r2SCAN run on aluminum oxide (Al₂O₃) (#14), (001) surface plane, 5.0 Å thick layer finished: E_vac − E_CBM = 2.67 eV [measured: Al2O3 (phase not stated): electron affinity = 1 eV]
PBEsol run on sodium hydrogen sulfide (NaHS) (#160), (112̄0) surface plane, 15.5 Å thick layer finished: E_vac − E_CBM = 2.29 eV
HSE06@PBE run on GeSiO₄ (#14), (001) surface plane, 4.7 Å thick layer finished: E_vac − E_CBM = 3.16 eV
HISS run on iron(II) niobate (FeNb₂O₆) (#12), (001) surface plane, 11.9 Å thick layer finished: E_vac − E_CBM = 1.87 eV